DFT results

Q: What does TASK give for a Si dangling bond (backed by two N and one O) with added S near the interface of SiO2 on Si3N4 (0.7 Å into the amorphous Si3N4 from interface 2) (remark: one site in one model; a lower structure may be missing; the same calculation in HSE06 missed its lab check)?
A: The thermodynamic charge-state transition energy (0/-1) measured from the valence band top of amorphous Si3N4 is 1.01 eV.